First-principles data

Calculations on La<sub>3</sub>Sr<sub>3</sub>Na<sub>3</sub>O<sub>2</sub>F<sub>16</sub> (space group P1) (well-separated dopants) with HISS (remark: doubtful: it includes the strain energy of another functional's geometry) yield a pair binding energy (negative = bound) of -0.022 eV.
Calculations on K3Na3Pt3SbTe5 (space group P1) (far pair) with r²SCAN (remark: doubtful: the reference from which the result counts may be unsound) yield a pair binding energy (negative = bound) of -0.017 eV.
Calculations on Ir<sub>3</sub>Na<sub>3</sub>Cs<sub>6</sub>O<sub>2</sub>Cl<sub>16</sub> (space group P1) (intermediate pair) with LC-ωPBE (remark: doubtful: it includes the strain energy of another functional's geometry) yield a pair binding energy (negative = bound) of -0.017 eV.
With r²SCAN, we obtain for Au<sub>7</sub>GaCa<sub>6</sub> (space group P1) (intermediate pair) (remark: doubtful: the cells may differ in a second way, such as a distortion that only some of them made, so their differences needn't come from the stated change) a pair binding energy (negative = bound) of -0.236 eV.